Computed values

Ge1 Mn2 V1 in P4/mmm / RPA@PBEsol (remark: doubtful: it includes the strain energy of another functional's geometry) / heat of formation: -0.24 eV per atom
Ag1 S2 Te1 in Pmn2$_{1}$, -1% biaxial strain parallel to (010) / SCAN+rVV10 (remark: doubtful: the average over energy may be far from the value at the Fermi level itself, and can even change the other way) / N(E) within ~0.2 eV of E$_{F}$: 0.186 states/eV per atom
C4 Nb6 Ta1 W1 in P3m1, -0.5% biaxial strain parallel to (0001) / CHGNet 0.3.0 (machine-learned potential) / atomic volume: 14.0 Å³ per atom
Ta4Ni3 in P6/mmm / PBEsol / atomic volume: 14.3 Å³ per atom
Rh1 Sb1 U1 in F-43m / BEEF-vdW / heat of formation: -0.56 eV per atom
Cr4RuIr4 in Imm2 / mBEEF (remark: doubtful: it includes the strain energy of another functional's geometry) / heat of formation: 0.07 eV per atom
Cu7 Ni2 in P-31m / SevenNet-l3i5 (machine-learned potential) / VRH shear modulus G: 48.31 GPa / isotropic Young's modulus in the Voigt–Reuss–Hill (VRH) scheme: 132.1 GPa / C11: 254.3 GPa / C12: 138.8 GPa / C13: 113.1 GPa / C33: 257.5 GPa
CsHgN3O6 in R3, -3% biaxial strain in the (0001) plane / HSE06 / strain component in the direction normal to (0001): 3.358 %